Calculations on a Ga atom (bonded to 4 O; 3.16 Å from the defect) at an O vacancy (charge +2; the missing O was bonded to 2 In and 1 Ga; nearest metals In at 2.4 Å, Ga at 2.6 Å, Ga at 2.8 Å, In at 3.0 Å and Ga at 3.2 Å) in a-In–Ga–Zn–O with cation ratio In:Ga:Zn = 1:2:1 with r2SCAN (remark: not checked against measurements; a learned potential made the glass; without the cell's charged background, about 0.2 eV higher per unit of positive charge; with the core hole its sign may differ) yield an initial-state contribution to the Ga 1s binding energy shift from the average over Ga atoms in the defect-free film of -0.12 eV and an initial-state gallium 1s core-electron binding energy minus that of the same atom without the defect of 0.10 eV.